{"compound": "gaseous P(NEtMe)3", "method": "PBE0-D3(BJ)", "smallest P-N interatomic distance, central atom to ligand [Å]": 1.695, "largest P-N separation between central P and a ligand N [Å]": 1.736, "IAO atomic charge at the P center [e]": 0.91, "q(P) of the central atom from Bader analysis [e]": 2.10}
{"compound": "rearranged form of amorphous SiO2 with free OH, after adsorbing 0.7 HCl per nm²", "system": "reaction HCl(g) → HCl(surface, split or whole), 1.45 nm² cell", "method": "r²SCAN+rVV10", "remark": "not checked against measurements; a rebuilt layer, which a real surface needn't reach; its edge-sharing tetrahedra may be unusually reactive; one patch of a glass that a learned potential made", "mean energy of reaction for building up this coverage from zero [eV]": -1.82}
{"compound": "Sb–Pb pair (neutral atoms, isolated)", "system": "lowest electronic state found, relative to the separate atoms", "method": "scalar-relativistic ωB97M-V", "remark": "not checked against measurements; lacks spin-orbit coupling, which matters here", "E_int at R = 2 Å [eV]": 3.104, "E_int at R = 2.2 Å [eV]": -0.190, "E_int at R = 2.4 Å [eV]": -1.494}
{"compound": "the gas-phase reaction CH3F → CHF + H2", "method": "transition-state theory on ωB97M-V with Lindemann falloff", "remark": "this method missed its lab check on main-group rates", "log10 of the first-order rate constant in s⁻¹ at 300 °C under 100 Pa of N2": -23.4}
{"compound": "Al adatom on Al(110)", "method": "PBEsol", "remark": "the same calculation in r2SCAN+rVV10 missed its lab check on barriers", "minimum activation energy for surface diffusion by hopping [eV]": 0.557, "Ed (hopping, second easiest direction) [eV]": 0.943, "exchange-mechanism migration barrier of the adatom at the surface [eV]": 0.544}
{"compound": "Si(nPr)Cl3 adsorbed on amorphous HfO2 with 6.7 OH per nm²", "system": "coverage 0.84 per nm², intact", "method": "ωB97M-V//r²SCAN+rVV10", "remark": "not checked against measurements; one small patch, and a learned potential made the glass; at best metastable, as a reacted form is lower in r2SCAN+rVV10", "electronic adsorption energy ΔE_ads, exothermic negative [eV]": -1.03}
{"compound": "freestanding (001)-oriented ZrO2 thin film 4 cation layers thick, cut from the ferroelectric orthorhombic Pca2_1 phase", "system": "polar axis c, with 1 × (F⁻ added on the positive face and O replaced by F on the negative face) per 27 Å² cell", "method": "r²SCAN+rVV10", "remark": "not checked against measurements", "normalised mid-film polar displacement δ/δ_bulk along the bulk displacement direction [%]": 113, "magnitude of the in-plane relative cation–anion displacement in the middle of the slab [Å]": 0.036, "polar cation shift u⊥ w.r.t. anions (film center, toward the + face) [Å]": 0.327}
{"compound": "ligand-exchange pathway from SiBr4 + Zn(C2H5)2 to SiBr3CH2CH3 + Zn(C2H5)Br in the gas phase", "method": "PBE0-D3(BJ)//ωB97X-D3(BJ)", "remark": "not checked against measurements", "activation enthalpy at 298 K relative to the separated reactants on the singlet surface [kJ/mol]": 73.2}